Simulation summary

With DFT-PBEsol, we obtain for a Zn atom occupying an Al lattice site in copper aluminum chloride (CuAlCl₄) (I4̄, tetragonal) (1 out of 5) a net spin magnetization integrated over the cell of 1 μ_B and a largest atomic spin magnetic moment of 0.169 μ_B. Calculations on a vanadium atom occupying an Ag lattice site in tetragonal AgInS₂ (doped with 25% vanadium) with DFT-PBEsol (remark: doubtful: the moment doesn't fit the electron count, so bands are partly filled on this k-mesh) yield a net spin magnetization integrated over the cell of 2.332 μ_B and a largest atomic spin magnetic moment of 1.693 μ_B. With PBEsol+D3(BJ), we obtain for Zn substituting for Ga in TlGaF6 (R-3) (1 in 4) a net spin magnetization integrated over the cell of 1 μ_B and a largest atomic spin magnetic moment of 0.194 μ_B. Calculations on a N atom occupying an O lattice site (site 2 of 4) in monoclinic LiBaPO₄ (1 out of 24) with DFT-r2SCAN yield a net spin magnetization integrated over the cell of 1 μ_B and a largest atomic spin magnetic moment of 0.547 μ_B. Calculations on a neutral Na vacancy defect in sodium silver fluoride (NaAgF₄) (I4/mcm, tetragonal) (periodic cell with 24 atoms) with DFT (LDA) (remark: doubtful: the moment doesn't fit the electron count, so bands are partly filled on this k-mesh) yield a net spin magnetization integrated over the cell of 0.776 μ_B and a largest atomic spin magnetic moment of 0.076 μ_B. Calculations on a Ru atom occupying a Co lattice site in Nb₂CoNi₃ intermetallic (P6₃/mmc, hexagonal) (1 out of 6) with optPBE-vdW (remark: doubtful) yield a net spin magnetization integrated over the cell of 3.652 μ_B. With LAK, we obtain for a Cd atom occupying a Ge lattice site in α-quartz GeO₂ (1 out of 9) a net spin magnetization integrated over the cell of 2 μ_B and a largest atomic spin magnetic moment of 0.708 μ_B. Calculations on a neutral Zn vacancy defect (site 2 of 7) in ordered Mg₀.₁₂₅Zn₀.₈₇₅S₀.₈₇₅Se₀.₁₂₅ (P3m1, trigonal) (periodic cell with 48 atoms) with DFT (LDA) (remark: doubtful: the moment doesn't fit the electron count, so bands are partly filled on this k-mesh) yield a net spin magnetization integrated over the cell of 0.625 μ_B and a largest atomic spin magnetic moment of 0.082 μ_B. With DFT-r2SCAN, we obtain for neutral interstitial Rh in rubidium potassium rhodium chloride (Rb₂KRhCl₆) (P3̄m1, trigonal) (periodic cell with 30 atoms) a net spin magnetization integrated over the cell of 1 μ_B and a largest atomic spin magnetic moment of 0.388 μ_B. With EV93, we obtain for Pt substituting for Mo in MoO3-II (P21/m) (25% Pt) a net spin magnetization integrated over the cell of 2 μ_B and a largest atomic spin magnetic moment of 0.816 μ_B. Calculations on a P atom occupying a Be lattice site in zincblende BeSe (F4̄3m, cubic) (1 out of 27) with DFT (LDA) (remark: doubtful) yield a net spin magnetization integrated over the cell of 0.330 μ_B and a largest atomic spin magnetic moment of 0.075 μ_B. With r2SCAN-L, we obtain for a Fe atom occupying a Zn lattice site (site 3 of 3) in magnesium zinc oxide (MgZn₆O₇) (I4̄m2, tetragonal) (doped with 16.7% iron) (remark: doubtful: the moment doesn't fit the electron count, so bands are partly filled on this k-mesh) a net spin magnetization integrated over the cell of 4.198 μ_B and a largest atomic spin magnetic moment of 3.606 μ_B. Calculations on a neutral O vacancy (3-fold site) in Li2NiCuO4 (P2/m) (32-atom cell) with DFT-r2SCAN (remark: doubtful) yield a net spin magnetization integrated over the cell of 1.568 μ_B. With DFT-r2SCAN, we obtain for a W atom occupying an In lattice site in zincblende InSb (F4̄3m, cubic) (1 out of 16) (remark: doubtful: the moment doesn't fit the electron count, so bands are partly filled on this k-mesh) a net spin magnetization integrated over the cell of 1.25 μ_B and a largest atomic spin magnetic moment of 0.868 μ_B. With DFT (LDA), we obtain for a Ta atom occupying a Sc lattice site (site 2 of 2) in yttrium scandium oxide (Y₃ScO₆) (R3̄, rhombohedral) (1 out of 4) a net spin magnetization integrated over the cell of 1.995 μ_B and a largest atomic spin magnetic moment of 1.210 μ_B. With DFT-PBEsol, we obtain for an Al atom occupying a Ge lattice site (site 1 of 5) in Sn₅Ge₅Si₂ (P3m1, trigonal) (1 out of 15) (remark: doubtful) a net spin magnetization integrated over the cell of 0.324 μ_B and a largest atomic spin magnetic moment of 0.016 μ_B.